Computed values

- gas-phase silyl group transfer between AlH(CH₃)₂ and SiH₄ producing AlH(SiH₃)(CH₃) and CH₄: PBE0-D3(BJ)//ωB97X-D3(BJ) (remark: not checked against measurements) reaction enthalpy ΔH_r (298 K) -11.6 kJ/mol
- gas-phase reaction AlH(CH₃)₂ + HCOOH → Al(HCOO)(CH₃)₂ + H₂: PBE0-D3(BJ)//ωB97X-D3(BJ) reaction enthalpy ΔH_r (298 K) -193.3 kJ/mol
- gas-phase reaction cyclo[CH(CH3)CH2CH2CH2CH2CH2] → cyclo[C(CH3)CH2CH2CH2CH2CH] + H2: RPBE//PBE0-D3(BJ) (remark: not checked against measurements) heat of reaction, ΔH, at 298 K 87.2 kJ/mol
- the gas-phase insertion MoO2F2 + SiCl2 → MoO2(SiCl2F)F: PBE0-D3(BJ)//ωB97X-D3(BJ) (remark: the same calculation in ωB97M-V missed its lab check on transition metals' reaction enthalpies; a species has a lower, rearranged form) reaction enthalpy ΔH_r (298 K) -167.1 kJ/mol
- gas-phase reaction Ru(EtCp)(dmpd) + SiH(NH2)3 → RuH(dmpd) + Si(NH2)3(cyclo[C(CH2CH3)CHCHCHCH]), second reactant: a molecular model of a hydride on nitride; surface modeled: silicon nitride; dmpd: 2,4-dimethylpentadienyl: PBE0-D3(BJ)//ωB97X-D3(BJ) (remark: not checked against measurements) reaction enthalpy ΔH_r (298 K) 290.1 kJ/mol
- the gas-phase protolysis MoCl4 + (CH3)2NNH2 → Mo(CH3N(CH3)NH)Cl3 + HCl: PW6B95-D3(BJ)//ωB97X-D3(BJ) (remark: the same calculation in ωB97M-V missed its lab check on transition metals' reaction enthalpies) reaction enthalpy ΔH_r (298 K) -21.3 kJ/mol
- gas-phase reaction Al(N(CH3)2)2I → Al(N(CH3)2)2 + I: RPBE//PBE0-D3(BJ) (remark: not checked against measurements) heat of reaction, ΔH, at 298 K 310.8 kJ/mol
- bimolecular gas-phase exchange InCl₃ + AlI₃ → InCl₂I + AlClI₂: ωB97M-V//ωB97X-D3(BJ) (remark: not checked against measurements) reaction enthalpy ΔH_r (298 K) -41.2 kJ/mol, ΔG_rxn (100 °C, 1 bar) -48.1 kJ/mol, ΔG_rxn (200 °C, 1 bar) -50.1 kJ/mol, ΔG_rxn (300 °C, 1 bar) -52.1 kJ/mol, ΔG_rxn (400 °C, 1 bar) -54.1 kJ/mol
- gas-phase reaction SiH3(SMe) → SiH2 + MeSH: CCSD(T)//PBE0-D3(BJ) (remark: not checked against measurements) ΔrH(298 K) 274.4 kJ/mol
- gas-phase reaction ZnH(vinyl) → Zn + C2H4: CCSD(T)//PBE0-D3(BJ) (remark: not checked against measurements) ΔrH(298 K) -21.8 kJ/mol
- gas-phase oxidative addition Rh(acac)(cod) + HCl → RhH(acac)(cod)Cl, acac: acetylacetonate, cod: 1,5-cyclooctadiene: PBE0-D3(BJ)//ωB97X-D3(BJ) (remark: the same calculation in ωB97M-V missed its lab check on transition metals' reaction enthalpies; a species has a lower, rearranged form) reaction enthalpy ΔH_r (298 K) 6.1 kJ/mol
- abstraction reaction WOCl₄ + H → WOCl₃ + HCl in the gas phase: r2SCAN-D4//ωB97X-D3(BJ) (remark: the same calculation in ωB97M-V missed its lab check on transition metals' reaction enthalpies; strong spin-orbit coupling is left out) reaction enthalpy ΔH_r (298 K) -119.7 kJ/mol
- gas-phase protolysis Co(tmeda)Cl2 + HI → Co(tmeda)ClI + HCl, tmeda: tetramethylethylenediamine: r2SCAN-D4//ωB97X-D3(BJ) (remark: the same calculation in ωB97M-V missed its lab check on transition metals' reaction enthalpies) reaction enthalpy ΔH_r (298 K) -14.7 kJ/mol
- bimolecular gas-phase exchange AlF₃ + AlI₃ → AlF₂I + AlFI₂: r2SCAN-D4//ωB97X-D3(BJ) (remark: not checked against measurements) reaction enthalpy ΔH_r (298 K) 0.4 kJ/mol
- gas-phase reaction Ge2H6 + H2O → GeH2(GeH3)(OH) + H2: r2SCAN-D4//PBE0-D3(BJ) (remark: not checked against measurements) ΔrH(298 K) -4.2 kJ/mol
- gas-phase reaction TaI5 + H2S → TaI4(SH) + HI: CCSD(T)//PBE0-D3(BJ) (remark: not checked against measurements) ΔrH(298 K) 17.2 kJ/mol
- gas-phase reaction ZnEtCl → ZnHCl + C2H4: ωB97M-V//PBE0-D3(BJ) (remark: not checked against measurements) ΔrH(298 K) 104.2 kJ/mol, G(products) − G(reactants) at 298 K and 1 bar 65 kJ/mol, G(products) − G(reactants) at 500 K and 1 bar 37 kJ/mol, G(products) − G(reactants) at 700 K and 1 bar 9 kJ/mol
- gas-phase reaction GeMe4 + HF → GeMe3F + CH4: ωB97M(2)//PBE0-D3(BJ) ΔrH(298 K) -97.9 kJ/mol
- gas-phase reaction WO2(NMe2)2 → WO2H(NMe2) + MeN=CH2: ωB97M-V//PBE0-D3(BJ) (remark: not checked against measurements) ΔrH(298 K) 168.3 kJ/mol, G(products) − G(reactants) at 298 K and 1 bar 116 kJ/mol, G(products) − G(reactants) at 500 K and 1 bar 79 kJ/mol, G(products) − G(reactants) at 700 K and 1 bar 42 kJ/mol
- gas-phase reaction vtms → Si(CH2)(CH3)2 + C2H4, vtms: vinyltrimethylsilane, SiC5H12: ωB97M(2)//PBE0-D3(BJ) (remark: not checked against measurements) heat of reaction, ΔH, at 298 K 221.3 kJ/mol
- gas-phase reaction PH2(iBu) → PH3 + Me2C=CH2: CCSD(T)//PBE0-D3(BJ) (remark: not checked against measurements) ΔrH(298 K) 76.9 kJ/mol
- vapor-phase SiH₄ addition to MoOCl₄ producing MoH(SiH₃O)Cl₄: CCSD(T)//ωB97X-D3(BJ) (remark: not checked against measurements; a species has a lower, rearranged form) reaction enthalpy ΔH_r (298 K) 12.8 kJ/mol
- gas-phase reaction Bi(OtBu)3 + NH3 → Bi(NH2)(OtBu)2 + tBuOH: r2SCAN-D4//PBE0-D3(BJ) (remark: not checked against measurements) ΔrH(298 K) 37.0 kJ/mol
- gas-phase reaction SiMe2(NMe2)2 + H2O → SiMe(NMe2)2(OH) + CH4: ωB97M-V//PBE0-D3(BJ) ΔrH(298 K) -114.8 kJ/mol, G(products) − G(reactants) at 298 K and 1 bar -113 kJ/mol, G(products) − G(reactants) at 500 K and 1 bar -111 kJ/mol, G(products) − G(reactants) at 700 K and 1 bar -110 kJ/mol
- gas-phase reaction Sn(OiPr)2 → Sn(OH)(OiPr) + propene: r2SCAN-D4//PBE0-D3(BJ) (remark: not checked against measurements) ΔrH(298 K) 63.4 kJ/mol
- gas-phase reaction CH3C(CH2)OH → CH3CCH + H2O: r2SCAN+rVV10//PBE0-D3(BJ) (remark: not checked against measurements) heat of reaction, ΔH, at 298 K 140.2 kJ/mol
- gas-phase reaction Nb(N(CH3)2)5 → Nb(CH3NCH2)(N(CH3)2)3 + HN(CH3)2: RPBE//PBE0-D3(BJ) (remark: not checked against measurements) heat of reaction, ΔH, at 298 K -2.5 kJ/mol
- gas-phase reaction InI3 + H2S → InI2(SH) + HI: CCSD(T)//PBE0-D3(BJ) (remark: not checked against measurements) ΔrH(298 K) 51.6 kJ/mol
- gas-phase reaction AlMe2(OiPr) + H2O → AlMe(OH)(OiPr) + CH4: ωB97M-V//PBE0-D3(BJ) (remark: not checked against measurements) ΔrH(298 K) -137.3 kJ/mol, G(products) − G(reactants) at 298 K and 1 bar -130 kJ/mol, G(products) − G(reactants) at 500 K and 1 bar -125 kJ/mol, G(products) − G(reactants) at 700 K and 1 bar -121 kJ/mol
- gas-phase reaction Sc(NMe2)3 + H2O → Sc(NMe2)2(OH) + HNMe2: r2SCAN-D4//PBE0-D3(BJ) (remark: not checked against measurements; a structure keeps a stray imaginary mode) ΔrH(298 K) -71.7 kJ/mol
- gas-phase reaction Sn(OEt)4 + H2O → Sn(OH)(OEt)3 + EtOH: PBE0-D3(BJ) (remark: not checked against measurements) ΔrH(298 K) 4.9 kJ/mol, reaction entropy change at 298 K, 1 bar 38 J/(mol K)
- gas-phase reaction Ru(C2H5)Cp(CO)2 + SiH(OSiH3)3 → Ru(Si(OSiH3)3)Cp(CO)2 + C2H6, second reactant: a molecular model of a hydride; surface modeled: silica: ωB97M-V//ωB97X-D3(BJ) (remark: not checked against measurements) reaction enthalpy ΔH_r (298 K) -145.1 kJ/mol, ΔG_rxn (100 °C, 1 bar) -131.7 kJ/mol, ΔG_rxn (200 °C, 1 bar) -127.4 kJ/mol, ΔG_rxn (300 °C, 1 bar) -123.1 kJ/mol, ΔG_rxn (400 °C, 1 bar) -118.5 kJ/mol